Simulation summary

[PBEsol] Pt₃Mo₇W₂ in #6: D(E) averaged from about 0.4 eV below to about 0.4 eV above E_F = 0.825 states/eV per atom
[r2SCAN+D3(BJ)] Al₃IrHf₃Si₂ in #189, (101̄0) face, 11.3 Å thick film: D(E) averaged from about 0.2 eV below to about 0.2 eV above E_F = 0.500 states/eV per atom
[optB88-vdW] CoIr₃ in #187, (112̄0) face, 8.1 Å thick film (remark: doubtful: it includes the strain energy of another functional's geometry): E_surf = 3.44 J/m²
[PBEsol] bcc V, W on a lattice site, 1-in-32 replacement: D(E) averaged from about 0.4 eV below to about 0.4 eV above E_F = 1.554 states/eV per atom
[r2SCAN] Ru8PbB9 in R3m, close pair (remark: doubtful: the cell, or its vacuum, may be too small for this result): defect–defect interaction energy (negative if attractive) = -3.788 eV
[PBEsol] Au₂Ba in #141, (110) face, 9.4 Å thick film: E_surf = 0.55 J/m²
[PET-OMAD-S (machine-learned potential)] Zr₂HfAl₄C₆ in #166, (101̄1) face, 8.6 Å thick film: E_surf = 2.69 J/m²
[HSE06] AlFe in #74, (010) face, 8.0 Å thick film: net magnetization = 1.36 μB per atom